Calculated properties

compound  symmetry  method  theoretical band gap [eV]
Ca₂CuAl  Amm2, #38  r2SCAN meta-GGA  0.00